CsAgO (I4/mmm, #139) was studied in r2SCAN+rVV10, where its hydrostatic bulk modulus equals 26.5 GPa. Within r2SCAN meta-GGA, HoAgSe2 (P212121) (remark: 4f levels left out) is found to have an energy above hull of 8 meV/atom and a density of 7.28 g/cm³. In the lab, HoAgSe2 (P212121) shows a density of 7.17 g/cm³ (orthorhombic, AgErSe2 type, X-ray). Cs2NaGdAt6 (Fm-3m, #225) was studied in HSE06 hybrid DFT, where its theoretical band gap equals 3.46 eV. Bi3O4Cl (C2/c, #15) was studied in r2SCAN meta-GGA, where its mean Bader basin volume (Bi) equals 20.9 Å³, its mean Bader basin volume (O) equals 14.8 Å³ and its mean Bader basin volume (Cl) equals 31.0 Å³. Within r2SCAN+rVV10, KSnCl2F (P21/m, #11) is found to have a mean Bader charge (K) of 0.88 e, a mean Bader charge (Sn) of 1.37 e, a mean Bader charge (Cl) of -0.73 e and a mean Bader charge (F) of -0.80 e. Within r2SCAN meta-GGA, CeCd2 (P6/mmm, #191) is found to have an electrons per atom (filled shells, Ce 5d) of 2.8, a band centre from the Fermi level (filled shells, Ce 5d) of -1.77 eV, an electrons per atom (filled shells, Ce 4f) of 1.2, a band centre from the Fermi level (filled shells, Ce 4f) of -0.49 eV, an electrons per atom (filled shells, Cd 4d) of 9.9 and a band centre from the Fermi level (filled shells, Cd 4d) of -9.05 eV. Within HSE06 hybrid DFT, C6H4N2S3 (Cc, #9) is found to have a theoretical band gap of 3.91 eV. Within r2SCAN+U+rVV10, VBrCl2 (P-1, #2) is found to have a formation energy of -1.31 eV per atom. Tl4AcNp3O12 (Im-3m, #229) was studied in r2SCAN meta-GGA, where its magnetic moment equals 0.00 μB per atom. Within r2SCAN meta-GGA, Sc3TiIn4 (P4/mmm, #123) is found to have a reflectance (450 nm) of 47 %, a reflectance (550 nm) of 47 %, a reflectance (633 nm) of 47 % and a reflectance (650 nm) of 48 %. Within r2SCAN+U, CuNiFeF6 (P42nm, #102) is found to have a gap slope with pressure of 7.2 meV/GPa, a theoretical gap slope with log volume of -0.87 eV, a theoretical least direct gap slope with log volume of -0.90 eV, a log moment slope with log volume of 0.05 and a hydrostatic bulk modulus of 120 GPa. Within HSE06 hybrid DFT, Ag3CdF7 (Cm, #8) is found to have a theoretical least direct gap of 0.65 eV. Within r2SCAN meta-GGA, Mg5PtAg4 (P4/mmm, #123) is found to have a permittivity at 633 nm (ε1) of -15 and a permittivity at 633 nm (ε2) of 12. Within r2SCAN+rVV10 shifted to the HSE06 gap, Ag2SbBr5 (Cm, #8) is found to have an onset of direct absorption at 1 per μm of 3.23 eV, a theoretical onset above band gap of 0.37 eV, an onset of direct absorption at 10 per μm of 3.91 eV, a direct absorption at 589 nm of 0.00 per μm and an efficiency of an ideal solar cell 0.5 μm thick by direct absorption of 2.5 %. Within r2SCAN+rVV10 shifted to the HSE06 gap, Cs3SrCd2Br9 (P-3m1) is found to have a refractive index at 589 nm (across c) of 1.87 and a refractive index at 589 nm (along c) of 1.86. Within r2SCAN meta-GGA, Co3RhPd (Cmcm, #63) is found to have a resistivity times mean free path along worst axis of 15.1 ×10⁻¹⁶ Ω m² and a spin polarisation of current of 56 %. CsCl-type ZrRh was studied in r2SCAN meta-GGA, where its absorption of a small sphere in water (400 to 700 nm) equals 18 μm²/μm³ and its absorption of a small sphere in water (700 to 1350 nm) equals 6.2 μm²/μm³. TaCrSi2 (Pbam, #55) was studied in r2SCAN meta-GGA, where its formation energy equals -0.37 eV per atom. Cu10Co4MnSn5S20 (I-4, #82) was studied in r2SCAN meta-GGA, where its electron mass (in the ab plane) equals 0.66 m_e. Ag8Al2Sn (C2/m) was studied in r2SCAN meta-GGA, where its mean Bader charge (Ag) equals -0.29 e, its mean Bader charge (Al) equals 1.04 e and its mean Bader charge (Sn) equals 0.26 e. Within r2SCAN meta-GGA, germanium-III is found to have a mean Bader charge (Ge) of 0.00 e. Ca3Ag7Ga4 (C2/m, #12) was studied in r2SCAN meta-GGA, where its formation energy equals -0.29 eV per atom. Within r2SCAN+rVV10, Ra2HgO2Br2 (C2/m, #12) is found to have an electron mass (at 11° from a) of 0.41 m_e, an electron mass (along b) of 0.46 m_e and an electron mass (at 11° from the normal to the ab plane) of 0.48 m_e. NaMn2Cl6 (C2/m) was studied in HSE06 hybrid DFT, where its theoretical band gap equals 0.46 eV. Nb2MoRh (P4/mmm) was studied in r2SCAN meta-GGA, where its nearest neighbours (Nb–Mo) equals 2.77 Å and its nearest neighbours (Nb–Rh) equals 2.77 Å. Within r2SCAN meta-GGA, CaLaAg2 (Fm-3m, #225) is found to have a bulk modulus of 50 GPa. BaPd5As2 (Immm, #71) was studied in r2SCAN meta-GGA, where its mean Bader basin volume (Ba) equals 24.4 Å³, its mean Bader basin volume (Pd) equals 18.6 Å³ and its mean Bader basin volume (As) equals 16.9 Å³. Within r2SCAN+rVV10, C8H20N2O2S (C2/c, #15) is found to have an electron effective mass of 1.50 electron masses. Within r2SCAN+rVV10, C12H8O2N4 (C2/m) is found to have a nearest neighbours (C–H) of 1.07 Å, a nearest neighbours (C–O) of 1.23 Å, a nearest neighbours (C–N) of 1.32 Å, a nearest neighbours (C–C) of 1.35 Å and a nearest neighbours (N–N) of 1.37 Å. Within HSE06 hybrid DFT, CdMnBr4 (P2/m, #10) is found to have a theoretical least direct gap of 3.94 eV. Ca2CeCl8 (C2/m, #12) was studied in HSE06 hybrid DFT, where its theoretical least direct gap equals 2.27 eV and its theoretical band gap with spin-orbit coupling equals 2.15 eV. Within r2SCAN meta-GGA, Y5PtZn4 (P4/mmm, #123) is found to have a formation energy of -0.57 eV per atom.